Formula & Space group & System & Functional & Result \\
\hline
In$_{2}$AlAs$_{3}$ & Cmcm & - & HSE06 & electronic DOS in a window of about ±0.4 eV centered on the Fermi energy 0.376 states/eV per atom \\
Ba$_{3}$Mn$_{2}$O$_{3}$S$_{4}$ & P6$_{3}$ & - & PBEsol & electronic DOS in a window of about ±0.4 eV centered on the Fermi energy 0.380 states/eV per atom; spin polarization near the Fermi level 30.79 %; max. atomic spin moment m$_{s}$ 3.035 μB \\
YCo$_{2}$Si$_{2}$ & Fmmm & cell parameters taken from UCo$_{2}$Si$_{2}$ & HSE06 & electronic DOS in a window of about ±0.4 eV centered on the Fermi energy 0.245 states/eV per atom \\
Ti$_{4}$GeSSe$_{9}$ & Cm & cell parameters taken from Sn$_{4}$GeSSe$_{9}$ & rev-vdW-DF2 & electronic DOS in a window of about ±0.4 eV centered on the Fermi energy 0.378 states/eV per atom \\